Computed values

Q: What does transition-state theory on r2SCAN+rVV10 give for tris(acetylacetonato)ruthenium adsorbed on a full inhibitor layer of bis(dimethylamino)dimethylsilane (bound by SiMe2(NMe2)2 → SiC6H17N2* + ½ H2; 1.9 per nm²) on bare Ru(0001) (1.57 nm² cell, gas at 10 Pa) (remark: not checked against measurements; with estimated vibrations)?
A: The log10 θeq of the intact molecule at 250 °C, neglecting reactions is -6.1.

Q: What does transition-state theory on HSE06-D3(BJ)//r2SCAN+rVV10 give for tetrakis(ethylmethylamido)hafnium adsorbed on H-passivated 4H-SiC(0001) with one H atom per top-layer Si (1.56 nm² slab cell, gas phase at 10 Pa) (remark: not checked against measurements; on the hexagonally stacked one of this polytype's two terraces)?
A: The log10 θeq of the intact molecule at 250 °C, neglecting reactions is -7.6.

Q: What does transition-state theory on optB88-vdW//r2SCAN+rVV10 give for (tert-butylimido)tris(dimethylamido)tantalum adsorbed on a full inhibitor layer of butanethiol (bound by BuSH → C4H9S* + ½ H2; 5.9 per nm²), less one molecule per cell, on bare molybdenum(110) (1.54 nm² slab cell, gas phase at 10 Pa) (remark: not checked against measurements; its electronic state is in doubt; with estimated vibrations)?
A: The log10 θeq of the intact molecule at 250 °C, neglecting reactions is -7.4.

Q: What does transition-state theory on optB88-vdW//r2SCAN+rVV10 give for (cyclopentadienyl)trimethoxohafnium adsorbed on a full inhibitor layer of aniline (bound by aniline → C6H6N* + ½ H2; 5.4 per nm²) on bare copper(111) (1.48 nm² slab cell, gas phase at 10 Pa) (remark: not checked against measurements; with estimated vibrations)?
A: The log10 θeq of the intact molecule at 250 °C, neglecting reactions is -8.7.

Q: What does transition-state theory on optB88-vdW//r2SCAN+rVV10 give for tetrakis(dimethylamido)hafnium adsorbed on a full inhibitor layer of 1-octanethiol (bound by OctSH + OH* → C8H17S* + H2O; 4.2 per nm²) on amorphous HfO₂ surface bearing 6.7 OH groups per nm² (1.19 nm² slab cell, gas phase at 10 Pa) (remark: not checked against measurements; one patch of a glass that a learned potential made; with estimated vibrations)?
A: The log10 θeq of the intact molecule at 250 °C, neglecting reactions is -7.4.

Q: What does transition-state theory on r2SCAN+rVV10 give for (ethylcyclopentadienyl)(pyrrolyl)ruthenium adsorbed on a full inhibitor layer of acetic acid (bound by AcOH → C2H3O2* + ½ H2; 5.6 per nm²), less one molecule per cell, on TiN (100), bare (1.78 nm² slab cell, gas phase at 10 Pa) (remark: not checked against measurements; its electronic state is in doubt; with estimated vibrations)?
A: The log10 θeq of the intact molecule at 250 °C, neglecting reactions is -0.5.

Q: What does transition-state theory on rev-vdW-DF2//r2SCAN+rVV10 give for H2 adsorbed on wurtzite CoO(0001) with 5.7 bridging OH per nm² (a model of cobalt's native oxide), carrying the product of O-H* + Mo(NtBu)2(NMe2)2 → O-Mo(NtBu)2(NMe2)* + HNMe2 (1.40 nm² cell, gas at 10 Pa) (remark: not checked against measurements; the reference surface relaxed to a lower form; this method nearly closes the oxide's gap)?
A: The log10 θeq of the intact molecule at 250 °C, neglecting reactions is -7.4.

Task: estimate the transition-state theory on HSE06-D3(BJ)//r2SCAN+rVV10 result for HfCl4 adsorbed on a full inhibitor layer of phenol (bound by phenol + OH* → C6H5O* + H2O; 4.1 per nm²), less one molecule per cell, on amorphous SiO₂ surface bearing 4.1 OH groups per nm² (1.45 nm² slab cell, gas phase at 10 Pa) (remark: not checked against measurements; one patch of a glass that a learned potential made; the slab has a lower form; with estimated vibrations).
Answer: log10 θeq of the intact molecule at 250 °C, neglecting reactions -6.5